First-principles data

crystal & system & functional & remark & result \\
\hline
6-atom iridium cluster on the α-cristobalite SiO2(101) surface functionalized with 4.9 NH2 groups per nm² & lowest total energy among the structures sampled, no cluster-surface reaction & r²SCAN+rVV10 & this method missed its lab check; may include a change of the surface itself; the surface is metastable, as it has a lower form & energy per atom to break the cluster up completely into isolated adatoms on the surface 1.48 eV; excess energy per atom relative to the bulk metal 3.06 eV; mean adsorption energy per atom relative to free atoms (positive = exothermic) 4.52 eV; energy to split into supported clusters of 3 and 3 atoms 3.47 eV \\
2-atom Cu cluster adsorbed on Cl-passivated Si(100)-2×1, one Cl bonded to every dimer atom & lowest total energy among the structures sampled, no cluster-surface reaction & DFT (PBEsol) & the same calculation in r2SCAN+rVV10 missed its lab check; an atom lies within the surface; rests on an intact structure that is metastable against reacting with the surface; a cluster changed between flat and heaped in this method & energy per atom to break the cluster up completely into isolated adatoms on the surface 0.17 eV; single-atom removal energy, referenced to an isolated adatom on the surface 0.34 eV; excess energy per atom relative to the bulk metal 1.41 eV; mean adsorption energy per atom relative to free atoms (positive = exothermic) 2.66 eV \\
a 5-atom Ta cluster on bare TiN(111), ending in Ti & lowest form found, unreacted with the surface & RPBE & the same calculation in r2SCAN+rVV10 missed its lab check; the program warned about an electronic state; the slab's magnetism may be an artefact & energy per atom to break the cluster up completely into isolated adatoms on the surface 1.01 eV; single-atom removal energy, referenced to an isolated adatom on the surface 1.13 eV \\